Calculated properties

Sr2CoZnO2Se2 in Cm, F substituting for O (next to 1 Zn), 1 in 8 by DFT-HSE06 (remark: doubtful) -> total magnetic moment per cell 0.003 Bohr magnetons, max. atomic spin moment m<sub>s</sub> 2.354 Bohr magnetons
TeO3 in P6322, Ta substituting for Te, 1 in 12 by DFT-PBEsol -> total magnetic moment per cell 0.994 Bohr magnetons, max. atomic spin moment m<sub>s</sub> 0.070 Bohr magnetons
rhombohedral SnPb<sub>3</sub>S<sub>4</sub> in R-3m, neutral Sn self-interstitial, supercell of 32 atoms by r2SCAN+rVV10 (remark: doubtful) -> total magnetic moment per cell 0.222 Bohr magnetons, max. atomic spin moment m<sub>s</sub> 0.034 Bohr magnetons
tetragonal Pd<sub>14</sub>CrTe in P4/mmm, neutral Pd vacancy (site 1 of 5), supercell of 32 atoms by DFT-HSE06 (remark: doubtful) -> total magnetic moment per cell 1.748 Bohr magnetons
monoclinic Y<sub>2</sub>C<sub>3</sub>N<sub>6</sub> in C2/m, substitutional Be impurity at the C site (site 2 of 2), 1 out of 9 by mBEEF (remark: doubtful) -> total magnetic moment per cell 1.999 Bohr magnetons, max. atomic spin moment m<sub>s</sub> 0.694 Bohr magnetons
Sr2PtH4 in I4/mmm, Co substituting for Pt, 1 in 5 by DFT-r2SCAN -> total magnetic moment per cell 1 Bohr magnetons
θ-Al<sub>2</sub>O<sub>3</sub> in C2/m, substitutional Re impurity at the Al site (4-fold site), Re doping level: 12.5% by DFT-PBEsol -> total magnetic moment per cell 2 Bohr magnetons
orthorhombic Ta<sub>6</sub>BaO<sub>16</sub> in Amm2, substitutional P impurity at the O site (site 4 of 10), 1 out of 32 by mTASK -> total magnetic moment per cell 0.995 Bohr magnetons, max. atomic spin moment m<sub>s</sub> 0.420 Bohr magnetons